Calculated properties

crystal & symmetry & system & functional & remark & electron affinity (EA) [eV] & expt. \\
\hline
monoclinic ZrO2 & P21/c & (010) surface, 10.5 Å film & HSE06@PBE & - & 1.34 & ZrO2 (phase not stated): electron affinity = 2.4 eV \\
Al4P3As & Cm & (010) surface, d_slab = 5.9 Å & PBE0@PBE & doubtful: the step to a band edge, which was taken from another method's bands, may not hold here & 4.67 & - \\
AlN & F-43m & (110) surface, d_slab = 9.3 Å & LAK & - & 2.70 & AlN (P63mc): electron affinity = 1.9 eV \\
AlOCl & Pmmn & atomically thin sheet, 2L & LDA & - & 1.99 & - \\